We ran PW91 on a 2D sheet of MoTaS$_{4}$ and found that its density of states N(E) averaged over approximately E$_{F}$ ± 0.2 eV is 0.443 states/eV per atom.
When MnCoNi$_{6}$ [Pmm2, #25] (+4.5% uniaxial strain along [001], other dimensions held) is calculated with PBE, the density of states N(E) averaged over approximately E$_{F}$ ± 0.2 eV is 1.177 states/eV per atom, the spin polarization near E$_{F}$ is -65.78 %, the maximum site-projected spin moment is 3.346 μ_B, the strain energy is 18.92 meV per atom and the σ (uniaxial, tension positive) is 11.39 GPa.
We ran AM05 on Pt$_{3}$Pd [Cmmm, #65] (-1% uniaxial strain along [100]) and found that its density of states N(E) averaged over approximately E$_{F}$ ± 0.2 eV is 1.826 states/eV per atom.
When Ta$_{3}$Nb$_{2}$C$_{5}$ [Cm, #8] is calculated with SCAN, the density of states N(E) averaged over approximately E$_{F}$ ± 0.2 eV is 0.764 states/eV per atom.
We ran r2SCAN on SnGe$_{6}$Pb [Pm, #6] (-2% biaxial strain in the (100) plane) (remark: doubtful: the k-mesh, or the interpolation on it, may be too coarse) and found that its density of states N(E) averaged over approximately E$_{F}$ ± 0.2 eV is 0.075 states/eV per atom.
We ran GFN1-xTB (tight binding) on WTiS$_{2}$Se$_{2}$ [P3m1, #156] (at 6 GPa) and found that its density of states N(E) averaged over approximately E$_{F}$ ± 0.2 eV is 0.576 states/eV per atom.
When AuMgPt4 [P-6] is calculated with optB88-vdW, the density of states N(E) averaged over approximately E$_{F}$ ± 0.2 eV is 0.662 states/eV per atom.
We ran LDA on Pb$_{2}$SiGe$_{3}$ [P3m1, #156] and found that its density of states N(E) averaged over approximately E$_{F}$ ± 0.2 eV is 0.125 states/eV per atom.
We ran rev-vdW-DF2 on Cu$_{2}$In [P6$_{3}$/mmc, #194] (on the lattice of Au2In) and found that its density of states N(E) averaged over approximately E$_{F}$ ± 0.2 eV is 0.313 states/eV per atom.
We ran AM05 on W$_{2}$Rh$_{3}$Co$_{3}$ [Amm2, #38] (+3% uniaxial strain along [001]) and found that its density of states N(E) averaged over approximately E$_{F}$ ± 0.2 eV is 0.831 states/eV per atom, its spin polarization near E$_{F}$ is -0.47 % and its maximum site-projected spin moment is 0.281 μ_B.
In the lab, CsCuCl3 (hexagonal, P6122) at ambient pressure shows an ordered moment of 0.58 μB (for Cu, 4.2 K). When high-temperature hexagonal CsCuCl3 [P63/mmc] (at 3 GPa) is calculated with PBEsol, the density of states N(E) averaged over approximately E$_{F}$ ± 0.2 eV is 1.061 states/eV per atom and the maximum site-projected spin moment is 0.000 μ_B.
When SiGe$_{7}$ [Cm, #8] (at 2 GPa) is calculated with GFN1-xTB (tight binding), the density of states N(E) averaged over approximately E$_{F}$ ± 0.2 eV is 0.044 states/eV per atom.
We ran PBEsol on TiGeSi [F222, #22] (+3% uniaxial strain along [001], other dimensions held) and found that its density of states N(E) averaged over approximately E$_{F}$ ± 0.2 eV is 0.407 states/eV per atom.
When Ti$_{4}$CAs [I-4m2, #119] is calculated with PBE, the density of states N(E) averaged over approximately E$_{F}$ ± 0.2 eV is 0.944 states/eV per atom.
When NbP [P-6m2, #187] (+0.75% biaxial strain in the (0001) plane) is calculated with MS2, the density of states N(E) averaged over approximately E$_{F}$ ± 0.2 eV is 0.224 states/eV per atom and the avg. Fermi velocity v$_{F}$ is 3.488 10⁵ m/s.
We ran PBEsol+SOC on IrPtGe$_{2}$ [Pmn2$_{1}$, #31] (+1.6% biaxial strain in the (001) plane) and found that its density of states N(E) averaged over approximately E$_{F}$ ± 0.2 eV is 0.174 states/eV per atom.
When VPtS$_{2}$Se$_{2}$ [P-3m1, #164] is calculated with WC, the density of states N(E) averaged over approximately E$_{F}$ ± 0.2 eV is 0.488 states/eV per atom, the spin polarization near E$_{F}$ is 74.76 % and the maximum site-projected spin moment is 1.476 μ_B.
When HfAg5Sn2 [Pmm2] (+2% biaxial strain in the (100) plane) is calculated with PBEsol, the density of states N(E) averaged over approximately E$_{F}$ ± 0.2 eV is 0.422 states/eV per atom, the strain energy is 6.694 meV per atom and the average of the two in-plane principal stresses (tension taken as positive) is 2.734 GPa.
We ran PBEsol on a sheet of HfNbS4 and found that its density of states N(E) averaged over approximately E$_{F}$ ± 0.2 eV is 0.354 states/eV per atom.
We ran LDA on HfZrVN3 [P3m1] (+2.25% shear strain between [11-20] and [0001]) (remark: doubtful) and found that its density of states N(E) averaged over approximately E$_{F}$ ± 0.2 eV is 0.498 states/eV per atom.
We ran LAK on Ta$_{3}$Nb$_{3}$Si$_{2}$ [R32, #155] and found that its density of states N(E) averaged over approximately E$_{F}$ ± 0.2 eV is 1.066 states/eV per atom.
We ran PBE on a 2D sheet of MoReSe$_{4}$ (+2.25% uniaxial strain along a shortest lattice vector, other dimensions held) and found that its density of states N(E) averaged over approximately E$_{F}$ ± 0.2 eV is 0.569 states/eV per atom, its strain energy is 3.750 meV per atom and its uniaxial stress as force per unit width (positive for tension) is 1.592 N/m.
When Ta2NbSi6 [C222] is calculated with optB86b-vdW, the density of states N(E) averaged over approximately E$_{F}$ ± 0.2 eV is 0.371 states/eV per atom.
We ran WC on HfZrN$_{2}$ [P4/mmm, #123] (+0.8% biaxial strain in the (001) plane) and found that its density of states N(E) averaged over approximately E$_{F}$ ± 0.2 eV is 0.311 states/eV per atom and its avg. Fermi velocity v$_{F}$ is 10.04 10⁵ m/s.